r²SCAN+rVV10 predicts that B2SeS2 [C2/c] has a net magnetization of 0.00 Bohr magnetons per atom.
r²SCAN+rVV10 predicts that Zr8O10N2Se3 [R-3m] has a net magnetization of 0.00 Bohr magnetons per atom.
r2SCAN gives double perovskite Sr2YbRuO6 a net magnetization of 0.00 Bohr magnetons per atom.
r2SCAN predicts that TiFeBe4 [P-6m2] has a net magnetization of 0.00 Bohr magnetons per atom.
r²SCAN+U+rVV10 gives MoOBr2 [C2/m] a net magnetization of 0.00 Bohr magnetons per atom.
r2SCAN predicts that Ga2Al10O17 [R3m] has a net magnetization of 0.00 Bohr magnetons per atom.
r²SCAN+U gives SrLa2MnO6 [Pmmn] a net magnetization of 0.00 Bohr magnetons per atom.
r2SCAN predicts that ZnV4S8 [F-43m] has a net magnetization of 0.46 Bohr magnetons per atom.